Calculated properties

DFT (PBE) predicts that C2Si3 (R3m) has a DOS within ~0.2 eV of EF of 0.142 states/eV per atom.
DFT (PBE) predicts that HgNiAsBr (P3m1) has a DOS within ~0.2 eV of EF of 0.321 states/eV per atom and an average Fermi velocity of 5.560 10⁵ m/s.
revPBE gives B2 AuCd (Pm-3m) (+2.4% biaxial strain in the (001) plane, other dimensions held) (remark: without LO-TO splitting) a highest phonon wavenumber at q = 0 (without LO–TO splitting) of 104 cm-1.
DFT (PBE) gives CsGeClI2 (Pmmm) a minimum optical phonon frequency ω_min at the Γ point (imaginary modes negative) of -180.2 cm-1.
DFT (PBEsol) predicts that MgSnO3 (Pm-3m) has a Hill shear modulus of 70.72 GPa, an isotropic Young's modulus in the Voigt–Reuss–Hill (VRH) scheme of 183.8 GPa, an elastic stiffness coefficient c11 of 305.9 GPa, an elastic stiffness coefficient c12 of 75.82 GPa and an elastic stiffness coefficient c44 of 50.51 GPa.
r²SCAN+rVV10 gives TiSi2C3 (P3m1) a mean atomic volume of 10.6 Å³/atom.
revPBE gives Zn2Au (I4/mmm) (+0.75% uniaxial strain along [110]) a DOS within ~0.2 eV of EF of 0.261 states/eV per atom and an average Fermi velocity of 12.00 10⁵ m/s.
DFT-LDA predicts that InYP2 (P4/mmm) (remark: without LO-TO splitting) has a highest phonon wavenumber at q = 0 (without LO–TO splitting) of 287 cm-1.
rev-vdW-DF2 predicts that WVSe2Te2 (P3m1) (on the lattice of TaWSe2Te2) has an average nearest-neighbor distance ⟨dNN⟩ of 2.602 Å and an average of the 6 shortest interatomic distances from the V site of 2.611 Å.
DFT-LDA predicts that TiS2 (P-3m1) has a minimum optical phonon frequency ω_min at the Γ point (imaginary modes negative) of 176.5 cm-1.
MACE-MPA-0 (machine-learned potential) gives Cu3Pt2Co3 (P-4m2) (+2.25% uniaxial strain along [001]) a mean atomic volume of 12.7 Å³/atom.
PET-OMat-S (machine-learned potential) gives HfTiSi2 (Pmc21) (+3% biaxial strain in the (001) plane) a strain energy of 22.66 meV/atom and an average in-plane stress (tensile positive) of 7.349 GPa.
rSCAN predicts that Ge2InSbTe5 (Cm) (on the lattice of Ge2BiSbTe5) has a calculated band gap Eg of 0.22 eV.
rev-vdW-DF2 gives HfSnMoSe6 (P3m1) a DOS within ~0.2 eV of EF of 0.248 states/eV per atom.
HSE06@PBE predicts that hexagonal InGaO3 (P63/mmc) has a calculated direct gap Eg,dir of 3.625 eV. In the lab, InGaO3 (β-Ga2O3 type, C2/m) shows a band gap of 3.3 eV (approximate).
DFT (PBE) gives TiTa2C3 (P-3m1) (-0.75% biaxial strain in the (11-20) plane) (remark: doubtful: the average over energy may be far from the value at the Fermi level itself, and can even change the other way) a DOS within ~0.2 eV of EF of 0.322 states/eV per atom.